Task: estimate the DFT-r2SCAN result for BaLaCuTe3 in Pnma, No. 62.
Answer: electronic permittivity by r2SCAN 7.75

Q: What does DFT-r2SCAN give for Rb16K7PbRh8Cl48 in Cm, No. 8?
A: The density is 2.77 g/cm³, the energy above competing phases is 25 meV/atom and the cohesive energy is 3.27 eV/atom.

Q: What does DFT-r2SCAN give for V4Ga2CN in P-3m1?
A: The density is 6.59 g/cm³, the energy above competing phases is 5 meV/atom, the cohesive energy is 5.32 eV/atom and the states at Fermi level is 0.56 per eV per atom.

Task: estimate the r2SCAN+rVV10 result for ScIn3S6 in I41/amd, No. 141.
Answer: density 4.13 g/cm³, energy above competing phases 26 meV/atom and cohesive energy 4.17 eV/atom

Task: estimate the r2SCANh result for Sr16PbY7Bi8O48 in P-1, No. 2.
Answer: computed band gap 0.47 eV

Q: What does r2SCAN+rVV10 give for CBrF3 (bromotrifluoromethane) in P21/c, No. 14?
A: The magnetic moment is 0.00 μB per atom.

Task: estimate the DFT-r2SCAN result for the (01-18) Zr3NbC2N2 surface in R-3m, No. 166.
Answer: surface energy 1.61 J/m²

Q: What does r2SCAN+rVV10 give for the (211) KBaTa2O6 surface in Fm-3m, No. 225?
A: The surface energy is 1.69 J/m².